Computed values

Q: What does DFT-HSE06 give for Cu2ZnSiS4 (Pmn21)?
A: The computed band gap is 2.72 eV.
Experiment gives it a band gap of 3.25 eV (orthorhombic, wurtzite-derived).

Task: estimate the DFT-PBEsol result for the (20-21) surface of LiAcBi (P-6m2).
Answer: surface energy 0.77 J/m²